Simulation summary

LiCd₂GaS₄ in No. 121 / r2SCAN+rVV10 / theoretical min. direct gap: 2.49 eV
Ba₃PbTa₂O₉ in No. 164 / HSE06 hybrid DFT / theoretical min. direct gap: 3.78 eV